Simulation summary

formula & symmetry & method & remark & computed energy band gap [eV] \\
\hline
Bi4 Na1 S7 & R-3m & r²SCAN+rVV10 & - & 0.00 \\
Ba8 O6 Sn1 & Amm2 & DFT-HSE06 & without spin-orbit coupling & 0.12 \\
N6 Sc1 Ta3 & P1 & DFT-r2SCAN & - & 1.65 \\
O48 Ru1 Ti16 Zn15 & R3 & HSEsol & - & 2.55 \\
La2 O7 Si2 & C2/m & G0W0 with spin-orbit coupling & - & 7.44 \\
Er2 O7 Pd2 & Fd-3m & DFT-HSE06 & 4f levels left out & 2.73 \\
As1 Be1 Ga1 Te1 & Pmm2 & r²SCAN+rVV10 & - & 1.03 \\
Fe2 Pd7 & P-31m & DFT-r2SCAN & - & 0.00 \\